First-principles data

MnCo (Pmma) by HSE -> density of states within about 0.2 eV of the Fermi energy 0.432 states/eV per atom, average band velocity magnitude at EF 5.743 10⁵ m/s
Mg4ZnSe5 (I-4m2) by r²SCAN -> formation energy per atom -1.33 eV atom⁻¹
Cu2ZnGeSe2STe (P1) by GGA-PBEsol -> cell volume per atom 21.7 Å^3/atom
Hf2CuGe (P4/mmm) by HSE (remark: without LO-TO splitting) -> highest-frequency Γ mode without LO–TO splitting 209 cm-1
La3Ga2 (I4/mmm), (001) biaxial strain, ε = +1.5% by HSEsol -> calculated Eg 0.00 eV
Al5As4Sb (I-4m2) by GGA-PBEsol -> formation energy per atom -0.35 eV atom⁻¹
Na2AcLuS4 (P2/m) by GGA-PBEsol -> harmonic mean of the directional hole effective masses 0.621 m_e, G_Hill 26.56 GPa, E_VRH 66.19 GPa, VRH Poisson's ratio 0.246, polycrystalline longitudinal sound velocity 3.974 km/s
NiCu2Zn (Fm-3m) by HISS -> min. optical phonon freq. at Γ (imag. as negative) 169.9 cm-1